{"formula": "Cu2SiTe2Se", "sg": "Cmc21", "xc": "r²SCAN", "net magnetic moment μ [μB per atom]": 0.00}
{"formula": "rhombohedral ordered LiHf0.5Ti0.5IrGe0.5Si0.5", "sg": "No. 160", "case": "temperature: 900, bands: hse06, carriers: holes, doping: 19", "xc": "AMSET without the carriers' screening of phonons (r2SCAN's bands fitted to HSE06's, with spin-orbit coupling)", "p-type Seebeck coefficient S (10¹⁹ cm⁻³, 900 K, AMSET) [uV/K]": 605, "maximum p-type power factor at 900 K from AMSET [μW/(cm K²)]": 58.6, "maximum p-type power factor along the best axis at 900 K from AMSET [μW/(cm K²)]": 59.5, "ratio of the maximum p-type power factor along the best axis to the worst-axis power factor at the same carrier concentration (AMSET, 900 K)": 1.0, "peak p-type ZT at 900 K with an assumed lattice thermal conductivity": 2.14}
{"formula": "trigonal HgAsP3", "sg": "No. 156", "xc": "r2SCAN+rVV10", "ΔEf [eV atom⁻¹]": 0.07}
{"formula": "orthorhombic Ta3W2B12", "sg": "No. 71", "xc": "r²SCAN", "shear modulus [GPa]": 233, "elastic modulus (E) [GPa]": 557}
{"formula": "monoclinic TlBi", "sg": "No. 11", "xc": "r²SCAN", "shear modulus [GPa]": 10, "elastic modulus (E) [GPa]": 26}
{"formula": "trigonal HfTeSe", "sg": "No. 156", "case": "temperature: 300, bands: hse06, doping: 20", "xc": "Boltzmann transport at a constant relaxation time (r2SCAN's bands fitted to HSE06's, with spin-orbit coupling)", "constant-relaxation-time thermoelectric power for 10²⁰ holes/cm³ at 300 K [uV/K]": 52, "inertial (conductivity) effective mass at 300 K with 10²⁰ holes/cm³ [m_0]": 0.23, "Nv*K* for holes (p = 10²⁰ cm⁻³, T = 300 K)": 2.1, "p-type power factor maximised over carrier concentration at 300 K for a 10 fs scattering time [μW/(cm K²)]": 5.6, "p-type PF_max (best axis, 300 K, τ = 10 fs) [μW/(cm K²)]": 8.4, "p-type PF_best/PF_worst at 300 K and the optimal doping for the best axis": 137.1}
{"formula": "tetragonal Sr4Ti4N7", "sg": "No. 111", "xc": "r²SCAN", "remark": "the magnetic order is undecided", "net magnetic moment μ [μB per atom]": 0.06}
{"formula": "CuTiNbO5", "sg": "P21", "xc": "HSE", "ε_inf": 4.42, "frequency of the lowest Γ-point optical mode [cm⁻¹]": 65, "highest zone-centre phonon wavenumber with the longitudinal-optical (LO) correction [cm⁻¹]": 997}
{"formula": "rhombohedral LuHfIrPtSb2", "sg": "No. 160", "xc": "r2SCAN+rVV10", "shear modulus [GPa]": 68, "elastic modulus (E) [GPa]": 177}
{"formula": "FeNi6Zn", "sg": "Fm-3m", "xc": "r²SCAN", "net magnetic moment μ [μB per atom]": 0.83}
{"formula": "BaSrSbI", "sg": "R3m", "xc": "r²SCAN", "calculated min. direct gap [eV]": 1.55}
{"formula": "MgTi4O9", "sg": "P-1", "xc": "MPB, on r2SCAN with the gap of HSE06", "minimum pitch between two waveguides at 450 nm [nm]": 546}